Simulation summary

AuGdLa2O6 (space group P-1), 197Au Mössbauer spectrum; r2SCAN; quadrupole splitting (QS) at the Au site: 1.38 mm/s; main component Vzz of the EFG tensor at Au: 12.9 ×10²¹ V/m²; Au-site field-gradient asymmetry parameter: 0.15
GaN/In0.3125Al0.375Ga0.3125N heterostructure on GaN(0001); HSE06 with spin–orbit coupling (remark: this method failed a lab check: barrier for holes); valence band offset of GaN with respect to In0.3125Al0.375Ga0.3125N: -0.028 eV
C2Na2Pd (space group P-3m1), holes; HSE06 with spin–orbit coupling; peak relaxation-time-normalized power factor at 300 K: 39 ×10¹⁰ W/(m K² s); peak relaxation-time-normalized power factor at 600 K: 99 ×10¹⁰ W/(m K² s); peak relaxation-time-normalized power factor at 900 K: 140 ×10¹⁰ W/(m K² s)
SrPt3Bi3 (space group P63/m); r²SCAN+rVV10; main component Vzz of the EFG tensor at Pt: 23.9 ×10²¹ V/m²; Pt-site field-gradient asymmetry parameter: 0.70
CaIrSb2 (space group P4/nmm); r2SCAN; modulus of the iridium nuclear quadrupole coupling e²Qq/h: 77.9 MHz; highest nuclear quadrupole resonance frequency of iridium: 38.9 MHz
cubic ILi; PBE; TO phonon frequency at Γ: 117 cm⁻¹; vs measured: zone-centre TO phonon = 144 cm⁻¹ (NaCl structure)
CsNp(PO4)2 (space group P-3), at 300 K; r2SCAN; wavenumber below which modes carry 90% of the heat in a polycrystal with 100 nm grains: 384 cm⁻¹
MnCo2Ni5 (space group Fmm2); r²SCAN with spin–orbit coupling; MAE density: 0.12 MJ/m³; anisotropy energy E_ani: 0.0079 meV per magnetic atom
AuI3K (space group P21/c); r²SCAN+rVV10 shifted to the HSE06 gap; direct absorption coefficient at 589 nm: 24 per μm
Ba3Br4EuF4 (space group P4mm); r²SCAN with spin–orbit coupling; MAE density: -0.041 MJ/m³; anisotropy energy E_ani: -0.074 meV per magnetic atom
Cd2H2O6S (space group C2/c), vanadium replacing Cd; r²SCAN with HSE06 band edges; triple donor level (+2/+3) above Ev: 0.05 eV; triple donor level (+2/+3) below Ec: 4.52 eV
CrPd3 (space group I4/mmm); r²SCAN with spin–orbit coupling; MAE density: 0.96 MJ/m³; anisotropy energy E_ani: 0.35 meV per magnetic atom
NaBC6H3F5 (space group P21), electrons; r²SCAN with spin–orbit coupling; Seebeck coefficient at 300 K and a carrier concentration of 1e+21 cm⁻³: -9 μV K⁻¹
Bi2Sr6Zn (space group P-62m); r²SCAN+rVV10; main component Vzz of the EFG tensor at Bi: 5.05 ×10²¹ V/m²; Bi-site field-gradient asymmetry parameter: 0.00; modulus of the bismuth nuclear quadrupole coupling e²Qq/h: 51.6 MHz; highest nuclear quadrupole resonance frequency of bismuth: 8.59 MHz
Ga2Ru (space group Fddd); GW (G0W0@HSE06); calculated SOC-corrected band gap: 0.55 eV; vs measured: optical gap = 0.85 eV (300 K, direct)
Sr2FeGa3 (space group P63/mmc); r²SCAN with spin–orbit coupling; orbital contribution to the Fe magnetic moment with spins oriented along the c axis: 0.056 Bohr magnetons